Computed values

According to r²SCAN + spin-orbit coupling, Sb5O7I (P2_1/c, no. 14) has a SOC-induced valence-band spin splitting of 0.00 meV, a spin-splitting parameter α of the valence band of 0.00 eV Å, a SOC-induced conduction-band spin splitting of 0.00 meV and a spin-splitting coefficient αCB of 0.00 eV Å. At the r²SCAN + spin-orbit coupling level, TaLaCa2O6 (C2/m, no. 12) shows a SOC-induced valence-band spin splitting of 0.00 meV, a spin-splitting parameter α of the valence band of 0.00 eV Å, a SOC-induced conduction-band spin splitting of 0.00 meV and a spin-splitting coefficient αCB of 0.00 eV Å. According to r²SCAN + spin-orbit coupling, sodium aluminate (P4_12_12, no. 92) has a SOC-induced valence-band spin splitting of 0.00 meV and a SOC-induced conduction-band spin splitting of 0.00 meV. According to r²SCAN + spin-orbit coupling, C17H17BrClNO3 (P-1, no. 2) has a SOC-induced valence-band spin splitting of 0.00 meV, a spin-splitting parameter α of the valence band of 0.00 eV Å, a SOC-induced conduction-band spin splitting of 0.00 meV and a spin-splitting coefficient αCB of 0.00 eV Å. According to r²SCAN + spin-orbit coupling, C12H11Br4NO2 (P21) has a SOC-induced valence-band spin splitting of 25 meV and a SOC-induced conduction-band spin splitting of 2 meV. According to r²SCAN + spin-orbit coupling, potassium hexafluorostannate (P-3m1, no. 164) has a SOC-induced valence-band spin splitting of 0.00 meV, a spin-splitting parameter α of the valence band of 0.00 eV Å, a SOC-induced conduction-band spin splitting of 0.00 meV and a spin-splitting coefficient αCB of 0.00 eV Å. According to r²SCAN + spin-orbit coupling, Bi5LaO9 (Cm, no. 8) has a SOC-induced valence-band spin splitting of 4 meV, a spin-splitting parameter α of the valence band of 0.06 eV Å, a SOC-induced conduction-band spin splitting of 48 meV and a spin-splitting coefficient αCB of 0.23 eV Å. At the r²SCAN + spin-orbit coupling level, K2H3PO8Se (Pc, no. 7) shows a SOC-induced valence-band spin splitting of 0.00 meV and a SOC-induced conduction-band spin splitting of 0.00 meV. According to r²SCAN + spin-orbit coupling, GaIn2LaBr6 (R3, no. 146) has a SOC-induced valence-band spin splitting of 0.00 meV, a SOC-induced conduction-band spin splitting of 9 meV and a spin-splitting coefficient αCB of 0.08 eV Å. At the r²SCAN + spin-orbit coupling level, CdLiKS2 (P3m1, no. 156) shows a SOC-induced valence-band spin splitting of 0.00 meV and a SOC-induced conduction-band spin splitting of 0.00 meV. At the r²SCAN + spin-orbit coupling level, Cd3AsCl3 (Pnma, no. 62) shows a SOC-induced valence-band spin splitting of 0.00 meV, a spin-splitting parameter α of the valence band of 0.00 eV Å, a SOC-induced conduction-band spin splitting of 0.00 meV and a spin-splitting coefficient αCB of 0.00 eV Å. At the r²SCAN + spin-orbit coupling level, LiCe2Ag3S6 (C2/m) shows a SOC-induced valence-band spin splitting of 0.00 meV, a spin-splitting parameter α of the valence band of 0.00 eV Å, a SOC-induced conduction-band spin splitting of 0.00 meV and a spin-splitting coefficient αCB of 0.00 eV Å. At the r²SCAN + spin-orbit coupling level, TaKI3Cl3 (R3m, no. 160) shows a SOC-induced valence-band spin splitting of 0.00 meV, a spin-splitting parameter α of the valence band of 0.07 eV Å, a SOC-induced conduction-band spin splitting of 0.00 meV and a spin-splitting coefficient αCB of 0.07 eV Å. According to r²SCAN + spin-orbit coupling, Sn2PbRb2Se4 (C2/m, no. 12) has a SOC-induced valence-band spin splitting of 0.00 meV, a spin-splitting parameter α of the valence band of 0.00 eV Å, a SOC-induced conduction-band spin splitting of 0.00 meV and a spin-splitting coefficient αCB of 0.00 eV Å. According to r²SCAN + spin-orbit coupling, C8H12Cl3N5Os (C2/c) has a SOC-induced valence-band spin splitting of 0.00 meV, a spin-splitting parameter α of the valence band of 0.00 eV Å, a SOC-induced conduction-band spin splitting of 0.00 meV and a spin-splitting coefficient αCB of 0.00 eV Å. At the r²SCAN + spin-orbit coupling level, C10H13N5O4 (P2_1, no. 4) shows a SOC-induced valence-band spin splitting of 0.00 meV and a SOC-induced conduction-band spin splitting of 0.00 meV. According to r²SCAN + spin-orbit coupling, silver tetraiodozincate (Pmn2_1, no. 31) has a SOC-induced valence-band spin splitting of 0.00 meV, a spin-splitting parameter α of the valence band of 0.15 eV Å and a SOC-induced conduction-band spin splitting of 0.00 meV. At the r²SCAN + spin-orbit coupling level, Ca4Ta2O9 (P-3c1) shows a SOC-induced valence-band spin splitting of 0.00 meV, a spin-splitting parameter α of the valence band of 0.00 eV Å, a SOC-induced conduction-band spin splitting of 0.00 meV and a spin-splitting coefficient αCB of 0.00 eV Å. At the r²SCAN + spin-orbit coupling level, LiCuSe (Pnma) shows a SOC-induced valence-band spin splitting of 0.00 meV, a spin-splitting parameter α of the valence band of 0.00 eV Å, a SOC-induced conduction-band spin splitting of 0.00 meV and a spin-splitting coefficient αCB of 0.00 eV Å. At the r²SCAN + spin-orbit coupling level, RaPbTeO6 (P312) shows a SOC-induced valence-band spin splitting of 76 meV and a SOC-induced conduction-band spin splitting of 0.00 meV. At the r²SCAN + spin-orbit coupling level, AlBiBa2Se5 (Cmc2_1, no. 36) shows a SOC-induced valence-band spin splitting of 22 meV, a SOC-induced conduction-band spin splitting of 29 meV and a spin-splitting coefficient αCB of 0.30 eV Å. According to r²SCAN + spin-orbit coupling, C2HCsN8 (Pc) has a SOC-induced valence-band spin splitting of 0.00 meV and a SOC-induced conduction-band spin splitting of 0.00 meV. At the r²SCAN + spin-orbit coupling level, stannite SnCdAg2Se4 shows a SOC-induced valence-band spin splitting of 2 meV, a spin-splitting parameter α of the valence band of 0.39 eV Å, a SOC-induced conduction-band spin splitting of 2 meV and a spin-splitting coefficient αCB of 0.52 eV Å. At the r²SCAN + spin-orbit coupling level, Ba2CaB2O6 (C2/m, no. 12) shows a SOC-induced valence-band spin splitting of 0.00 meV, a spin-splitting parameter α of the valence band of 0.00 eV Å, a SOC-induced conduction-band spin splitting of 0.00 meV and a spin-splitting coefficient αCB of 0.00 eV Å. At the r²SCAN + spin-orbit coupling level, PdCuBiTe3 (P2_12_12_1, no. 19) shows a SOC-induced valence-band spin splitting of 36 meV, a SOC-induced conduction-band spin splitting of 65 meV and a spin-splitting coefficient αCB of 1.3 eV Å. At the r²SCAN + spin-orbit coupling level, PaCsCl14 (P1, no. 1) shows a SOC-induced valence-band spin splitting of 13 meV, a spin-splitting parameter α of the valence band of 0.10 eV Å, a SOC-induced conduction-band spin splitting of 18 meV and a spin-splitting coefficient αCB of 0.09 eV Å. At the r²SCAN + spin-orbit coupling level, C14H6F8Si (C2/c, no. 15) shows a SOC-induced valence-band spin splitting of 0.00 meV, a spin-splitting parameter α of the valence band of 0.00 eV Å, a SOC-induced conduction-band spin splitting of 0.00 meV and a spin-splitting coefficient αCB of 0.00 eV Å. According to r²SCAN + spin-orbit coupling, YKHP3O10 (P-1, no. 2) has a SOC-induced valence-band spin splitting of 0.00 meV, a spin-splitting parameter α of the valence band of 0.00 eV Å, a SOC-induced conduction-band spin splitting of 0.00 meV and a spin-splitting coefficient αCB of 0.00 eV Å. According to r²SCAN + spin-orbit coupling, PdAs2 (C2/c) has a SOC-induced valence-band spin splitting of 0.00 meV, a spin-splitting parameter α of the valence band of 0.00 eV Å, a SOC-induced conduction-band spin splitting of 0.00 meV and a spin-splitting coefficient αCB of 0.00 eV Å. At the r²SCAN + spin-orbit coupling level, NaBa2TcN4 (Pmmn) shows a SOC-induced valence-band spin splitting of 0.00 meV, a spin-splitting parameter α of the valence band of 0.00 eV Å, a SOC-induced conduction-band spin splitting of 0.00 meV and a spin-splitting coefficient αCB of 0.00 eV Å. At the r²SCAN + spin-orbit coupling level, C15H9F3O2 (P2_1, no. 4) shows a SOC-induced valence-band spin splitting of 0.00 meV and a SOC-induced conduction-band spin splitting of 0.00 meV. According to r²SCAN + spin-orbit coupling, ScRuH3 (Cmc21) has a SOC-induced valence-band spin splitting of 7 meV and a SOC-induced conduction-band spin splitting of 3 meV.